Compound	System	Functional	Minimum Hf(molecule)–H(inhibitor) distance [angstrom]	Vertical position of the precursor's Hf atom relative to the topmost non-hydrogen atom of the unperturbed layer, positive above [angstrom]	net Bader charge of the adsorbed molecule [e]
pristine Cu(111)	methoxo(methyl)bis(methylcyclopentadienyl)hafnium adsorbed on a full inhibitor layer of ethanol (bound by EtOH → C2H5O* + ½ H2; 4.7 per nm²), surface cell area 1.48 nm²	r2SCAN+rVV10	3.26	3.8	0.00